Computed values

At the r2SCAN+D3(BJ) level, Bi2Sb4SeTe8 in Cm, monoclinic ((100) plane strained biaxially by +4.5%, remaining dimensions unchanged) shows an E_strain of 23.87 meV/atom and a ⟨σ∥⟩ (tension positive) of 2.260 GPa.
At the HSE06@PBE level, SiGeO4 in Cmmm, orthorhombic shows a calculated Eg^dir of 4.630 eV.
According to HSE06, the lead tin titanium oxide Pb2SnTiO6 in P4/mmm, tetragonal (external pressure of 9 GPa) has a calculated energy gap of 3.02 eV.
At the LDA level, TaW3S8 in Pmm2 (-3% biaxial strain in the (010) plane, other dimensions held) shows a calculated energy gap of 0.00 eV.
At the LDA level, ZrV2W3 in Cmmm (on the lattice of TaV2W3) shows a mean density of states in a window of roughly ±0.2 eV centred on EF of 0.859 states/eV per atom.
At the PET-OMat-S (machine-learned potential) level, the Mo-Ru compound MoRu9 in P-6m2, hexagonal (-0.5% isotropic strain within the (0001) plane) shows a volume per atom of 13.9 Å^3/atom.
According to GW (G0W0@LDA), B2 CsCl has a calculated Eg^dir of 7.839 eV. As measured, it has a band gap of 8.2 eV.
At the PBEsol level, SnSi2O6 in C222, orthorhombic (+4.5% isotropic strain within the (001) plane) shows a lattice parameter a of 5.476 Å, a unit cell dimension b of 9.972 Å, a c-axis lattice parameter of 5.509 Å, a density of 2.990 g/cc, an average distance from each atom to its closest neighbor of 1.670 Å and a shortest bond length from O to its first coordination sphere of 1.637 Å.
At the LDA level, hcp Cu (-1% isotropic strain within the (0001) plane) shows a mean density of states in a window of roughly ±0.2 eV centred on EF of 0.312 states/eV per atom, a Fermi-surface average of vF of 10.31 10⁵ m/s, an E_strain of 2.522 meV/atom and a ⟨σ∥⟩ (tension positive) of -3.881 GPa.
According to r2SCAN0, Tl2Cs2Br3Cl3 in Fmm2, orthorhombic (uniaxial [010] strain of +1.6%, laterally clamped) has a calculated Eg^dir of 2.934 eV.
According to MACE-MPA-0 (machine-learned potential), the zirconium vanadium nitride ZrVN2 in P4/mmm, tetragonal has a bulk modulus of 230 GPa.
According to LDA, the aluminum gallium arsenide Al4Ga3As7 in R3m, rhombohedral (+2.25% shear deformation between [1-100] and [0001]) has an electron band mass of 0.05 m_e.
According to rSCAN, MoWSeTe3 in P3m1, trigonal has a calculated energy gap of 0.69 eV.
At the PBEsol level, Mg6Cd2S5Se3 in P3m1, trigonal (+3% isotropic strain within the (0001) plane) shows a hole conductivity effective mass (directional harmonic mean) of 0.445 m_e, an E_strain of 11.69 meV/atom and a ⟨σ∥⟩ (tension positive) of 2.576 GPa.
At the r2SCAN level, AlAgTe2O8 in P2/c, monoclinic shows a mean bond length between the Te site and its 6 nearest neighbours of 1.969 Å.
At the RPBE+D3 level, AuAlSe2 in P3m1 (remark: doubtful: it includes the strain energy of another functional's geometry) shows a ΔHf of -0.26 eV/atom.
According to r2SCAN, the lutetium gadolinium oxide LuGdO3 in P3m1, trigonal (remark: doubtful: it includes the strain energy of another functional's geometry) has a ΔHf of -3.85 eV/atom.
At the SevenNet-0 (machine-learned potential) level, a 2D form of W2HfS3Se3 (+1.5% in-plane biaxial strain) shows an E_strain of 5.464 meV/atom and an avg. in-plane σ2D (tension > 0) of 1.741 N/m.
At the PBE+D3(BJ) level, MoPBr in P-6m2, hexagonal shows a volume per atom of 17.8 Å^3/atom.
According to PBE, Li2TaNbO6 in C2 (+1.5% biaxial strain in the (001) plane, other dimensions held) has a hole conductivity effective mass (directional harmonic mean) of 1.748 m_e, an E_strain of 3.964 meV/atom and a ⟨σ∥⟩ (tension positive) of 3.723 GPa.
At the optB88-vdW level, the lead zirconium tin oxide Pb2ZrSnO6 in Pmm2, orthorhombic shows a calculated energy gap of 2.25 eV.
At the r2SCAN level, MgCdZn8Se10 in P3m1 (+3% biaxial strain in the (10-10) plane) shows a c-axis lattice parameter of 34.37 Å, a density of 4.913 g/cc, an average distance from each atom to its closest neighbor of 2.487 Å, a shortest bond length from Se to its first coordination sphere of 2.472 Å, a maximum distance from Se to its first-shell neighbors of 2.698 Å and an εzz (z normal to the (10-10) plane) of -2.442 %.
According to PET-MAD-S 1.6 (machine-learned potential), Ga4N3As in P3m1, trigonal (uniaxial strain ε = -1.5% along [1-100]) has a volume per atom of 13.6 Å^3/atom.
At the r2SCAN+SOC level, Ta2Nb3N5 in C2/m shows a mean density of states in a window of roughly ±0.2 eV centred on EF of 0.338 states/eV per atom.